Calculated properties

monoclinic ordered GeS0.375Se0.375Te0.25 (Cm, monoclinic) | LDA (remark: doubtful) | hole mass (harmonic mean over directions) 2.063 m_e
A15 Mo3Sn (Pm-3n) | HSEsol | density of states within about 0.4 eV of the Fermi level 0.460 states/eV per atom
IrNi2 (I4/mmm), (001) surface, 10.3 Å film | HSE (remark: doubtful: it includes the strain energy of another functional's geometry) | surface energy 2.22 J/m2
Sc8Si4CN (Cmmm) | r²SCAN | density of states within about 0.4 eV of the Fermi level 0.523 states/eV per atom | energy of mixing from Sc4Si2N and Sc4Si2C in the I4/mmm structure -1.674 meV/atom
rhombohedral La4InGa2 (R-3m, rhombohedral), (10-11) surface, slab thickness = 13.4 Å | GGA-PBEsol | surface energy 0.94 J/m2
monoclinic HfTa2Te6 (C2/m, monoclinic) | rVV10 | lowest optical phonon at the zone centre (negative if imaginary) 25.64 cm⁻¹
rhombohedral Y2Pd6B (R-3m, rhombohedral), (0001) surface, slab thickness = 9.3 Å | HSE12s | work function 4.36 eV
HfCoSi (P4/nmm), neutral Si interstitial, 24-atom cell | r²SCAN | density of states within about 0.4 eV of the Fermi level 0.505 states/eV per atom
hexagonal TaWMo2Se8 (P-6m2, hexagonal), Hf substitutional on Mo (Hf_Mo), sublattice concentration 1/6 | r2SCAN+rVV10 | density of states within about 0.4 eV of the Fermi level 0.329 states/eV per atom
orthorhombic ordered Mg0.5Cd0.5S (Pna21, orthorhombic), (100) surface, slab thickness = 7.1 Å | SCAN | computed band gap 2.85 eV
orthorhombic EuF3 (europic fluoride) (Pnma, orthorhombic), (100) surface, slab thickness = 9.9 Å | r²SCAN | electron affinity 6.55 eV
HP-Bi2O3 (P31c), Pd substituting for Bi (5-fold site), 12.5% Pd | PBEsol+DMFT | largest lasting moment of a d shell in the paramagnet 0.770 μB | largest instantaneous moment of a d shell 1.198 μB
hexagonal YPd2Si (P63/mmc, hexagonal), (11-20) surface, slab thickness = 10.6 Å | SOGGA | computed band gap 0.00 eV
trigonal HfZrN (P3m1, trigonal), O substitutional on N (O_N), sublattice concentration 1/9 | SevenNet-0 (machine-learned potential) | substitution energy -0.85 eV
hexagonal LaZnSi (P63/mmc, hexagonal), (11-20) surface, slab thickness = 6.3 Å | HSE12s (remark: doubtful: it includes the strain energy of another functional's geometry) | surface energy 1.33 J/m2
orthorhombic LaYCo4 (Pmmm, orthorhombic), Rh substitutional on Co (Rh_Co) (site 2 of 2), sublattice concentration 1/16 | r²SCAN | density of states within about 0.4 eV of the Fermi level 0.659 states/eV per atom | spin polarisation near the Fermi level -18.69 % | net spin moment of the cell 18.08 μB | largest spin moment on one atom 1.629 μB